DFT results

At the r²SCAN level, SnInAu4Sb2 (I4/mmm) (remark: metallic, and in good metals electrons carry most of the heat) shows a ratio of bulk to shear moduli (K/G) of 5.97, a vl of 3.01 km s⁻¹, a transverse wave speed cT of 1.11 km s⁻¹, a mean sound velocity vm of 1.26 km s⁻¹, a Debye temp. of 132 K and a minimum phonon thermal conductivity of 0.36 W/(m K).